Calculations on an O atom (bonded to 1 Ga and 2 Zn; 2.49 Å from the defect) at interstitial H (charge -1; as H on metal; nearest metals Ga at 1.7 Å, Zn at 1.8 Å, Zn at 2.7 Å, Ga at 3.0 Å and Ga at 3.1 Å) in amorphous In-Ga-Zn oxide (In:Ga:Zn = 2:2:1) with r2SCAN (remark: not checked against measurements; a learned potential made the glass; usually not the lowest form at this charge; without the cell's charged background, about 0.2 eV higher per unit of positive charge; with the core hole its sign may differ) yield an initial-state O 1s binding-energy shift (relative to its element's mean in the defect-free film) of -0.57 eV and an initial-state O 1s binding-energy shift (relative to the same atom without the defect) of 0.00 eV.
Calculations on Mo(CO)3 adsorbed on Mo(110) precovered with 11.4 O per nm² (1.75 nm² cell) with rev-vdW-DF2 (remark: the layer rearranges into a higher form than its reference, and a lower one may exist; the layer has a lower arrangement that the search missed) yield a shortest bond from adsorbate Mo to surface Mo of 2.64 Å, a shortest bond from adsorbate C to surface Mo of 2.62 Å, a shortest bond from adsorbate O to surface Mo of 2.30 Å, a longest Mo-C bond length within the adsorbate of 2.07 Å and a longest C-O bond length within the adsorbate of 1.22 Å.
Calculations on a surface Al atom (bonded to 3 N, and to F of the adsorbate; 0.1 Å above the adsorbate-free surface's top heavy atom; Al-N 1.88 to 1.92 Å, Al-adsorbate F 1.68 Å; one of 2 alike) beside reacted SF6 (split into F3S (on N) and 3 × F (on Al)) on bare AlN(10-10) (coverage 1.08 per nm²) with r2SCAN ΔSCF on r2SCAN+rVV10 geometries (remark: its lab check passed, but had no case like this; its calibration, in a metal, may not carry over; other products may be lower) yield a core-level Al 2p3/2 binding energy (from the vacuum level of the adsorbate-free surface, calibrated to one measured line) of 78.38 eV.
Calculations on the reaction Ru(dmbd)(CO)3 → C9H9O3Ru* + H* (by C-H scission; Ru(dmbd)(CO)3 = tricarbonyl(2,3-dimethylbutadiene)ruthenium) on native cobalt oxide, modelled as wurtzite CoO(0001) with 5.7 bridging OH/nm² (supercell area of 1.40 nm²) with HSE06-D3(BJ)//r2SCAN+rVV10 (remark: r2SCAN+rVV10 missed its lab check on barriers; a lower path may exist) yield an activation barrier (from the adsorbed state) of 1.09 eV and a transition-state energy (relative to the separated reactants) of 0.30 eV.
With rev-vdW-DF2, we obtain for the band of the umbrella of CH3 bonded to C (one mode per cell) at the reacting site after the step Si-H* + Si(nPr)(OMe)3 → Si-Si(nPr)(OMe)2* + MeOH on Si(100)-(2×1), with one H on each dimer atom (1.2 nm² cell) (remark: the product may have lower forms) a harmonic wavenumber of 1356 cm-1.
Calculations on Cu1 In1 Pt2 [P4/mmm, tetragonal] with r2SCAN (remark: not checked against measurements) yield a share of the projected density of states at the Fermi level (In s orbitals) of 8 % and a share of the projected density of states at the Fermi level (In p orbitals) of 19 %.
With HSE06 ΔSCF on r2SCAN geometries, we obtain for interstitial As in CuAu-I ordered InGaAs2 [P-4m2] (In and Ga in alternate (001) planes (the real alloy is mostly random), charge +1, atom: As with 1 Ga at 2.33 Å and 2 As at 2.44 Å, part of the defect) (remark: such values missed their lab check; one k-point can split like atoms by about 0.3 eV) a core-level As 3d binding-energy shift (relative to the perfect crystal) of 0.65 eV.
Calculations on HF + GeHF$_2$(SiH$_3$) → GeF$_3$(SiH$_3$) + H$_2$ (in water) (1 M undissociated species in pure water, implicit solvent only) with r2SCAN-D4/SMD//B3LYP-D4 (remark: checked against only a few measurements; the continuum hydrates HF too weakly) yield a Gibbs energy of reaction at 25 °C of -50.6 kJ/mol.